When the (11-20) surface of ZrMoP2 (P-6m2) (9.9 Å film) is calculated with PBEsol, the work function is 4.0 eV.
When the (001) surface of Mo2C (Pbcn) (10.4 Å film) is calculated with PBE, the work function is 3.7 eV. In the lab, Mo2C (phase not stated) shows a work function of 4.74 eV.
When the (11-20) surface of delta-WN (P-6m2) (4.3 Å film) is calculated with PBE, the work function is 4.4 eV. Experimentally, WN (phase not stated) has a work function of 5 eV.
We ran LDA on the (001) surface of rock-salt InP (Fm-3m) (11.1 Å film) and found that its work function is 4.9 eV. In the lab, InP (zincblende, F-43m) shows a work function of 4.65 eV.
When the (001) surface of HfGa2 (I41/amd) (12.6 Å film) is calculated with vdW-DF-C09, the work function is 3.9 eV.
When the (101̄0) surface plane of breithauptite (NiSb) (P6₃/mmc, No. 194) (d_slab = 13.6 Å) is calculated with r2SCAN, the work function is 4.7 eV.
We ran r2SCAN+rVV10 on the (0001) surface of hcp Ru (P63/mmc) (12.9 Å film) and found that its work function is 5.2 eV. When it is measured, the work function is 5.4 eV (hcp, single crystal, (0001) face).
When the (0001) Rb₃Bi surface (P6₃/mmc, No. 194) (d_slab = 11.6 Å) is calculated with LDA (remark: doubtful), the work function is 2.4 eV.
We ran PBEsol on the (112̄0) InBSb₂ surface (P3m1, No. 156) (d_slab = 6.1 Å) (remark: doubtful) and found that its work function is 3.9 eV.
When a 2D form of MoSeTe (R3m, No. 160) (5L) is calculated with PBE+rVV10L (remark: doubtful), the work function is 5.3 eV.
We ran PBE on the (110) Co₂FeSi surface (Fm3̄m, No. 225) (d_slab = 7.9 Å) and found that its work function is 4.8 eV.
When the (110) Fe₃NiB₂ surface (Fmm2, No. 42) (d_slab = 5.4 Å) is calculated with PBEsol, the work function is 4.5 eV.
We ran PBE on the (010) ScCoSi surface (Pnma, No. 62) (d_slab = 5.9 Å) and found that its work function is 3.7 eV.
When the (110) surface of VNiSi (F-43m) (3.9 Å film) is calculated with WC, the work function is 4.3 eV.
When the (001) Ta₆Mo surface (C2/m, No. 12) (d_slab = 14.5 Å) is calculated with r2SCAN, the work function is 3.8 eV.
When the Bi_Se defect (next to 2 Hf and 1 Ta) in a sheet of HfTaSe₄ (Bi doping level: 12.5%) is calculated with r2SCAN (remark: doubtful), the work function is 4.9 eV.
When the (010) ordered Ta₀.₅Nb₀.₅As surface (Imm2, No. 44) (d_slab = 5.2 Å) is calculated with PBEsol, the work function is 4.5 eV.
We ran PBEsol on a (010) thin film of ordered NbAs₁.₅P₀.₅ (approximately 8 Å thick, indexed in the ordered unit cell, with Sb on the outermost As sites) and found that its work function is 4.5 eV.
When a 2D form of ordered W₀.₅Mo₀.₅Te₂ (Pm, No. 6) (1-layer) is calculated with LDA, the work function is 4.7 eV.
When a 2D form of gray As (3L) is calculated with r2SCAN+D3(BJ) (remark: doubtful), the work function is 4.3 eV. In experiments on As (R-3m), the work function is 4.72 eV (photoelectric).
When the (100) TiZnTe₄ surface (P2/m, No. 10) (d_slab = 17.7 Å) is calculated with LDA, the work function is 5.2 eV.
When the (010) CoAs surface (Pnma, No. 62) (d_slab = 3.5 Å) is calculated with PBE, the work function is 4.9 eV.
We ran rev-vdW-DF2 on the (010) PtSeTe surface (Cm, No. 8) (d_slab = 7.8 Å) and found that its work function is 5.0 eV.
We ran PBEsol on the (010) surface of W3Mo2 (Fmmm) (4.5 Å film) and found that its work function is 4.6 eV.